Calculated properties

| Crystal | Symmetry | Method | Theoretical least direct gap [eV] | Theoretical band gap with spin-orbit coupling [eV] |
|---|---|---|---|---|
| InNbO4 | P2/c | hybrid DFT (HSE06) | 4.94 | 4.81 |